crystal	symmetry	method	remark	net spin moment [μB per atom]
RbKAuSb	#59	r2SCAN+rVV10	-	0.00
VTcF6	#148	HSE06+D3	-	0.00
Dy2Ga7Ge5	#1	r²SCAN	4f moments left out	0.00
barium titanium selenide (BaTiSe3)	#186	r²SCAN	-	0.00
ScRuB2	#62	r²SCAN	-	0.00
Ce4Ni15Al5	P2/m	r²SCAN	the magnetic order is undecided	0.02
Cs3MgMn2Cl9	#160	r2SCAN+U+rVV10	-	0.00
SrCr3O4	Pm-3n	r2SCAN+U	-	0.00